First-principles data

Y2SiGeO7 [Cm, no. 8] was studied in vdW-DF-cx (remark: doubtful: it includes the strain energy of another functional's geometry), where its energy relative to the composition-weighted average of Y2Si2O7 and Y2Ge2O7 in their C2/m forms equals 7.108 meV per atom.